Formula; Case; Theory; Remark; Result
Al-doped type-A NiSi2/Si(111) interface (Al on Si site); 1.95×10¹⁴/cm²; r2SCAN; "an idealized interface; this method failed its lab check"; "energy on the substitutional site in the interior of Si relative to the main interface site 1.54 eV; energy change on moving the solute from the main interface site to a substitutional site in the 6th Si atomic layer 1.52 eV; energy at the substitutional site in the third Si atomic layer relative to the main interface site 1.46 eV; energy difference ΔE for Si-site substitution in the first Si atomic layer, measured from the main interface site 1.36 eV; energy difference ΔE for Si-site substitution in the first NiSi2 atomic layer, measured from the main interface site 0.52 eV; relative energy (substituting for Si in atomic layer 3 of NiSi2, vs. main interface site) 0.00 eV"
Pt_Ni substitutional defect at the interface between NiSi(100) and Si(111); 1.3×10¹⁴/cm²; r2SCAN; "the contact is strongly strained; an idealized interface; this method failed its lab check"; "energy on the substitutional site in the interior of Si relative to the main interface site 2.42 eV; energy difference ΔE for Ni-site substitution in the first NiSi atomic layer, measured from the main interface site 0.00 eV; relative energy E_rel at the nickel site in the 4th atomic plane of NiSi (main interface site as reference) 0.39 eV; energy for Ni-site substitution in the NiSi interior with respect to the main interfacial site 0.67 eV"
substitutional Sn on the Ga or In site at the In0.5Ga0.5P/GaAs(001) heterointerface; 1.56×10¹⁴/cm²; r2SCAN; -; "energy for Ga-site substitution in the GaAs interior with respect to the main interfacial site 0.07 eV; energy with respect to the principal interfacial site when replacing Ga in the eighth atomic plane of GaAs 0.06 eV; relative energy E_rel at the gallium site in the 4th atomic plane of GaAs (main interface site as reference) 0.02 eV; E_rel (Ga site, GaAs atomic layer 2, main interface site = 0) 0.00 eV; energy difference ΔE for In-site substitution in the first In0.5Ga0.5P atomic layer, measured from the main interface site 0.09 eV; energy difference ΔE for Ga-site substitution in the first In0.5Ga0.5P atomic layer, measured from the main interface site 0.08 eV"
Ga in place of Si at the interface of CaF2 on Si(111); 1.95×10¹⁴ per cm²; HSE06; "a nearly equal site gives another shift; this method puts another site lower; an idealized interface; this method failed its lab check"; "energy on the substitutional site in the interior of Si relative to the main interface site 0.10 eV; dopant energy on the Si lattice site in the second Si atomic layer from the interface, relative to the primary interface site 0.00 eV; energy difference ΔE for Si-site substitution in the first Si atomic layer, measured from the main interface site -0.08 eV"
Se substituting for Ge or Si at the interface between Si0.5Ge0.5 and the Ge(001) substrate; 1.55×10¹⁴/cm²; r2SCAN; the alloy is an ordered stand-in; "energy difference ΔE for Ge-site substitution in the first Si0.5Ge0.5 atomic layer, measured from the main interface site 0.00 eV; E_rel (Ge site, Si0.5Ge0.5 atomic layer 2, main interface site = 0) 0.00 eV; energy for Ge-site substitution in the Si0.5Ge0.5 interior with respect to the main interfacial site -0.04 eV"
CoSi(001)/Si(001) interface with B substituted for Si; 1.35×10¹⁴/cm²; r2SCAN; "the contact is strongly strained; an idealized interface; this method failed its lab check"; "energy on the substitutional site in the interior of Si relative to the main interface site 0.75 eV; energy change on moving the solute from the main interface site to a substitutional site in the 6th Si atomic layer 0.62 eV; energy at the substitutional site in the third Si atomic layer relative to the main interface site 0.39 eV; dopant energy on the Si lattice site in the second Si atomic layer from the interface, relative to the primary interface site 0.08 eV; energy difference ΔE for Si-site substitution in the first Si atomic layer, measured from the main interface site 0.00 eV; energy for Si-site substitution in the CoSi interior with respect to the main interfacial site 1.19 eV"
Se incorporated on Ge or Si sites at the boundary between the Si0.5Ge0.5 layer and the underlying Si(001); 1.69×10¹⁴/cm²; r2SCAN; the alloy is an ordered stand-in; "energy on the substitutional site in the interior of Si relative to the main interface site 0.01 eV; energy change on moving the solute from the main interface site to a substitutional site in the 6th Si atomic layer 0.01 eV; energy at the substitutional site in the third Si atomic layer relative to the main interface site 0.02 eV; energy difference ΔE for Si-site substitution in the first Si atomic layer, measured from the main interface site 0.01 eV; energy difference ΔE for Ge-site substitution in the first Si0.5Ge0.5 atomic layer, measured from the main interface site 0.03 eV; E_rel (Ge site, Si0.5Ge0.5 atomic layer 2, main interface site = 0) 0.00 eV"
Si→Ga substitution at the NiSi(212)/Si(001) junction interface; 1.69×10¹⁴/cm²; HSE06; "the contact is strongly strained; this method puts another site lower; an idealized interface; the same calculation in r2SCAN failed its lab check"; "energy on the substitutional site in the interior of Si relative to the main interface site 1.21 eV; energy at the substitutional site in the third Si atomic layer relative to the main interface site 0.61 eV; E_rel (Si site, NiSi atomic layer 2, main interface site = 0) -0.10 eV; energy for Si-site substitution in the NiSi interior with respect to the main interfacial site 0.26 eV"